{"compound": "amorphous InGaZnO4 (cooled at 3 K/ps)", "system": "O atom (bonded to 1 In, 2 Ga and 1 Zn; 3.26 Å from the defect) at an O vacancy (charge 0; the missing O was bonded to 3 In; nearest metals In at 1.9 Å, In at 2.0 Å, In at 2.1 Å, Zn at 2.9 Å and Ga at 3.4 Å)", "method": "LAK on r²SCAN geometries", "remark": "such values missed their lab check; a learned potential made the glass", "¹⁷O quadrupolar coupling constant C_Q [MHz]": 1.50}